{"formula": "zincblende zinc selenide", "sg": "F-43m, No. 216", "case": "initial structure: R3m", "xc": "HSE06", "remark": "doubtful: it includes the strain energy of another functional's geometry", "energy difference ΔE vs. the rock salt (B1) structure [meV per atom]": -329.7}